At the HISS level, a F interstitial defect complexed with Mg on the Si site (F_i–Mg_Si) in 4H-SiC [P63mc] (Si_h site, net magnetic moment 1 μB when the charge is -2 and 0 μB when it is -3) (remark: one charge is never the lowest (negative U); the pair isn't bound at some charges; from an extrapolated curve; such barriers missed their lab check, and real ones can be far lower) shows a classical activation energy for hole capture at charge -3, from the CC diagram of 1.73 eV.

At the HSE06 level, Ni on the Ga site (Ni_Ga) in zincblende GaP [F-43m] (M_tot = 3 μ_B at q = 0, M_tot = 2 μ_B at q = -1) (remark: from an extrapolated curve; such barriers missed their lab check, and real ones can be far lower) shows a classical activation energy for hole capture at charge -1, from the CC diagram of 0.05 eV.

At the HSE06 level, a C interstitial defect (C_i) in monoclinic ZrO2 [P21/c] (N↑ − N↓ equivalent to 1 μB at q = -3 and 0 μB at q = -4, higher-lying local minimum at q = -3) (remark: one charge is never the lowest (negative U); the same atoms are lower as another defect; such barriers missed their lab check, and real ones can be far lower) shows a classical electron trapping barrier from configuration-coordinate potential energy curves, defect charge -3 before capture of 0.10 eV and a ΔEb for e⁻ capture (Marcus), initial charge state -3 of 0.05 eV.

According to HISS, N on O's site in Si2N2O [Cmc21] (net spin 2 μB at charge +1 and 1 μB at charge 0, in a metastable form at charge 0) (remark: the carrier changes its orbital on the way; such barriers missed their lab check, and real ones can be far lower) has a classical activation energy for hole capture at charge 0, from the CC diagram of 0.04 eV and a non-radiative hole-capture barrier by Marcus theory, starting from charge state 0 of 0.04 eV.

At the r2SCAN level, N on O's site in HfO2 [Pca21] (on the O site with 3 Hf neighbours at a mean 2.10 Å, net spin 0 μB at charge +3 and 1 μB at charge +2) (remark: it has rearranged away from the named sites; the carrier changes its orbital on the way; one vibration describes it poorly; from an extrapolated curve; such barriers missed their lab check, and real ones can be far lower) shows a classical electron trapping barrier from configuration-coordinate potential energy curves, defect charge +3 before capture of 0.00 eV.

At the HSE06 level, a Ta interstitial defect (Ta_i) in wurtzite GaN (N↑ − N↓ equivalent to 1 μB at q = +2 and 0 μB at q = +1, higher-lying local minimum at q = +2) (remark: the same atoms are lower as another defect; such barriers missed their lab check, and real ones can be far lower) shows a classical electron trapping barrier from configuration-coordinate potential energy curves, defect charge +2 before capture of 0.14 eV and a ΔEb for e⁻ capture (Marcus), initial charge state +2 of 0.08 eV.

At the DD-r2SCAN level, vanadium on the Al site in wurtzite AlN (M_tot = 1 μ_B at q = +1, M_tot = 2 μ_B at q = 0) (remark: such barriers missed their lab check, and real ones can be far lower) shows a classical activation energy for hole capture at charge 0, from the CC diagram of 0.92 eV and a non-radiative hole-capture barrier by Marcus theory, starting from charge state 0 of 0.81 eV.

According to DD-r2SCAN, Ni on the La site (Ni_La) in hexagonal La2O3 (M_tot = 6 μ_B at q = +3, M_tot = 5 μ_B at q = +2) (remark: the same atoms are lower as another defect; the spin is unsure; the host also self-traps holes; such barriers missed their lab check, and real ones can be far lower) has a classical activation energy for hole capture at charge +2, from the CC diagram of 0.00 eV and a non-radiative hole-capture barrier by Marcus theory, starting from charge state +2 of 0.00 eV.

According to HSE06, Fe on the Hf site (Fe_Hf) in ordered Hf0.5Zr0.5O2 [Pc] (M_tot = 5 μ_B at q = +1, M_tot = 6 μ_B at q = 0) (remark: the same atoms are lower as another defect; the spin is unsure; the host also self-traps holes; such barriers missed their lab check, and real ones can be far lower) has a classical activation energy for hole capture at charge 0, from the CC diagram of 0.03 eV and a non-radiative hole-capture barrier by Marcus theory, starting from charge state 0 of 0.05 eV.

According to HISS, a N-site vacancy complexed with B on the Si site (V_N–B_Si) in β-Si3N4 (N site surrounded by 3 Si atoms averaging 1.73 Å away, m_tot(q = 0) = 0 μB, m_tot(q = -1) = 1 μB) (remark: one charge is never the lowest (negative U); from an extrapolated curve; such barriers missed their lab check, and real ones can be far lower) has a classical electron trapping barrier from configuration-coordinate potential energy curves, defect charge 0 before capture of 0.03 eV.

At the HISS level, Pd on the Ga site (Pd_Ga) in monoclinic Ga2O3 (Ga site surrounded by 6 O atoms averaging 2.00 Å away, m_tot(q = +1) = 0 μB, m_tot(q = 0) = 1 μB) (remark: the host also self-traps holes; such barriers missed their lab check, and real ones can be far lower) shows a classical activation energy for hole capture at charge 0, from the CC diagram of 0.45 eV and a non-radiative hole-capture barrier by Marcus theory, starting from charge state 0 of 0.37 eV.

According to HISS, a F interstitial defect complexed with Hf on the Si site (F_i–Hf_Si) in alpha-quartz SiO2 (N↑ − N↓ equivalent to 0 μB at q = +1 and 1 μB at q = 0, higher-lying local minimum at q = 0) (remark: it has rearranged away from the named sites; the same atoms are lower as another defect; a lower electronic state was found; the carrier changes its orbital on the way; one vibration describes it poorly; from an extrapolated curve; such barriers missed their lab check, and real ones can be far lower) has a classical electron trapping barrier from configuration-coordinate potential energy curves, defect charge +1 before capture of 0.00 eV.